* diamond-cubic Ge, Bi–vacancy pair (E center), at the measured lattice, charge 0, spin 1/2, about Cs symmetry, nucleus: Ge with 4 Ge at 2.45 to 2.48 Å, 4.2 Å from the atom with the most spin, mean of 2 alike: PBEsol on HSE06 geometries (remark: probably depends on the cell's size; sensitive to the k-mesh; rough, as it's sensitive to the k-mesh; the isotropic part lacks core polarization) isotropic hyperfine coupling A_iso of the ⁷³Ge nucleus -2.86 MHz, anisotropic ⁷³Ge hyperfine coupling constant b (A∥ = a + 2b) -1.11 MHz